Calculated properties

| compound | symmetry | theory | result |
|---|---|---|---|
| K3BiO4 | P-1 | r²SCAN | effective electron mass at 4° to the [111] direction 0.62 m₀; electron effective mass at 22° from the a axis 0.71 m₀; effective electron mass at 17° to the [01−1] direction 0.76 m₀ |
| C9H16ClNO5 | P-1 | r2SCAN+rVV10 | CB effective mass me* at 10° from the a* direction 1.3 m₀; conduction-band effective mass at 5° to the b direction 4.1 m₀ |
| Ba2ScO3Cl | P4/nmm | r²SCAN | electron mass m* in the basal (ab) plane 0.52 m₀; electron effective mass along c 1.4 m₀ |
| KSrMnBr5 | C2/c | r2SCAN+U+rVV10 | electron effective mass along b 0.37 m₀; CB effective mass me* at 11° from the a* direction 0.38 m₀; conduction-band effective mass at 11° from the c axis 0.41 m₀ |
| YCuSnSe3 | P21/m | r²SCAN | effective electron mass at 23° to the [101] direction 0.26 m₀; electron effective mass along b 0.97 m₀; effective electron mass at 7° to the [10−1] direction 2.7 m₀ |
| TiPN3 | Amm2 | r²SCAN | electron effective mass along b 0.56 m₀; electron effective mass along the a axis 0.70 m₀; electron effective mass along c 17 m₀ |
| C13H12N4O2S2 | P-1 | r2SCAN+rVV10 | conduction-band effective mass at 16° to the b direction 15 m₀; CB effective mass me* at 18° from the a* direction 21 m₀; electron effective mass at 11° from the normal to the ab plane 32 m₀ |
| La3WN5 | I4/mcm | r²SCAN | electron mass m* in the basal (ab) plane 1.4 m₀; electron effective mass along c 1.7 m₀ |
| Na2PmPuTe4 | P2/m | r2SCAN+rVV10 | electron effective mass at 5° from the a axis 4.6 m₀; electron effective mass along b 16 m₀; electron effective mass at 5° from the normal to the ab plane 38 m₀ |
| O1-nickel(IV) oxide | - | r2SCAN+U+rVV10 | electron mass m* in the basal (ab) plane 0.78 m₀; electron effective mass along c 1.2 m₀ |
| La2NbO5 | I4/m | r²SCAN | electron effective mass along c 0.11 m₀ |
| YAl2CmO6 | Imm2 | r²SCAN | electron effective mass along b 2.5 m₀; electron effective mass along the a axis 4.8 m₀; electron effective mass along c 8.4 m₀ |
| SmTbS3 | Pnma | r²SCAN | electron effective mass along b 0.37 m₀; electron effective mass along c 0.39 m₀; electron effective mass along the a axis 0.43 m₀ |
| CaCuAs | P63/mmc | r²SCAN | electron mass m* in the basal (ab) plane 0.87 m₀; electron effective mass along c 0.63 m₀ |
| LiOsCl6 | C2/m | r2SCAN+rVV10 | effective electron mass m*e (∥ [101]) 1.5 m₀; effective electron mass m*e (∥ [10−1]) 12 m₀; electron effective mass along b 13 m₀ |
| HgCd2Se2S | Cmc21 | r2SCAN+rVV10 | electron effective mass along c 0.077 m₀; electron effective mass along b 0.083 m₀; electron effective mass along the a axis 0.087 m₀ |